Task: estimate the DFT (PBEsol) result for MgVN<sub>2</sub> (R-3m).
Answer: formation energy -1.1 eV atom⁻¹